We ran DD-PBE0 on HSE06 geometries on the Zn–Zn complex (Zn_Ga–Zn_Ga) in Ga1 In1 O4 Zn1 (#10) (Ga and Zn ordered in rows, charge +1, spin 3/2, about Cs symmetry) and found that its total gallium spin population is -0.02 electrons, its total indium spin population is -0.01 electrons, its total oxygen spin population is 3.00 electrons and its total zinc spin population is 0.04 electrons.
We ran r²SCAN on HSE06 geometries on the vacancy–vacancy complex (V_Ga–V_N) in wurtzite GaN (charge +2, spin 1, about Cs symmetry) and found that its total gallium spin population is -0.04 electrons and its total nitrogen spin population is 2.03 electrons.